According to LDA on r2SCAN+rVV10 geometries, an isolated Al2O3(-201) slab of 6 cation layers built from the θ phase (C2/m) (Miller indices referred to a 11.8 × 2.9 × 5.6 Å cell, 2×1 surface cell, 2 H2O adsorbed per 41 Å² cell on each surface) (remark: not checked against measurements) has a total energy referenced to the bulk alpha phase (corundum structure, R-3c) and isolated H2O molecules (T = 0 K) of 92.0 meV per cation and a parent-phase energy relative to α-corundum (R-3c) of 127.8 meV per cation.